## GeO₂ on (001)-oriented Ge, O atom (bonded to 1 H at 1.01 Å and 2 Ge at 1.89 to 1.98 Å; bonded to the added H; 0.6 Å into the amorphous GeO2 from the interface) at interstitial H (charge +1; 1.0 Å into the amorphous GeO2 from the interface) in a stack
HSE results
remark: one small model of the interface
intrinsic-atomic-orbital (IAO) charge of O (ground state): -0.74 e

## pristine p(2×2)-reconstructed Si(100) with buckled dimers, N atom (bonded to C and Ta) of intact adsorbed Ta(NtBu)(NEt2)3, coverage = 0.42/nm2
PBEsol ΔSCF on r2SCAN+rVV10 geometries results
remark: its lab check passed, but had no case like this; at best metastable, as a reacted form is lower
core-level N 1s binding energy (from the vacuum level of the adsorbate-free surface, calibrated to one measured line): 402.49 eV

## m-hafnia, titanium–sulfur defect pair (TiHf–SO), charge +2, on the O site with 3 Hf at 2.04 to 2.14 Å, atom: O with 1 S at 1.68 Å, 1 Ti at 2.19 Å and 2 Hf at 2.22 to 2.26 Å, 1.7 Å from the defect
PBEsol ΔSCF on r2SCAN geometries results
remark: such values missed their lab check
core-level O 1s binding-energy shift (relative to the same site in the perfect crystal): 2.29 eV
core-level O 1s binding-energy shift (relative to the mean over O's sites in the perfect crystal): 2.06 eV

## wurtzite beryllium oxide (space group P6₃mc, No. 186), fluorine replacing oxygen (FO), spin state with total moment 0 μB for defect charge -1 and 1 μB for defect charge -2
DD-r2SCAN results
remark: one charge is never the lowest (negative U)
mass-weighted displacement ΔQ between the charge states (-1/-2): 2.01 amu^½ Å
largest displacement of an atom between the charge states (-1/-2): 0.40 Å

## amorphous As2Se3, one N2 molecule, at one cell's bottleneck, centred 2.44 Å from the nearest atom of the undisturbed glass, closest contact N to Se 2.86 Å
r2SCAN+rVV10 results
remark: not checked against measurements; a learned potential made the glass; the top is approximate, as no saddle converged
barrier to permeation (highest point of the easiest path through the glass, relative to the free gas): 0.65 eV
barrier to diffusion (highest point of the easiest path through the glass, relative to the lowest site): 0.81 eV
zero-point correction to the barrier to permeation: 0.04 eV

## non-crystalline Ga-Zn oxide of metal composition Ga:Zn = 1:5, O atom (bonded to 1 Ga and 2 Zn; 3.23 Å from the defect) at interstitial H (charge -1; as H on metal; nearest metals Zn at 1.7 Å, Zn at 1.7 Å, Zn at 2.2 Å, Zn at 2.8 Å and Zn at 3.4 Å)
HSE06 on r2SCAN geometries results
remark: such values missed their lab check; a learned potential made the glass; usually not the lowest form at this charge; the sign means little, as η is near 1
quadrupole coupling C_Q of ¹⁷O: -4.00 MHz

## S on As's site with added H near the interface of Al2O3 on As-terminated In0.5Ga0.5As(001), 4.0 Å below the upper Al₂O₃/As-terminated In₀.₅Ga₀.₅As(001) interface (interface 1), in the In₀.₅Ga₀.₅As
HISS results
remark: one site in one model; not checked against measurements
passivation reaction energy (negative if exothermic) exchanging atoms with H2 molecules (Fermi level at mid-gap of In0.5Ga0.5As): 0.39 eV

## Nb₂N (diniobium nitride) (space group P3̄1m, No. 162), indium diffusion by exchange with a vacancy, Nb-substitutional, in a pair with V_Nb, rich limits at Δμ_i = 0 or zero vacancy formation energy, whichever is reached first, without other compounds
optB86b-vdW on r2SCAN geometries results
remark: the same calculation in r2SCAN missed its lab check; diffusion in real samples may be far faster
activation energy of diffusion with equilibrium vacancies (Nb-rich): 6.00 eV
activation energy of diffusion with equilibrium vacancies (N-rich): 4.43 eV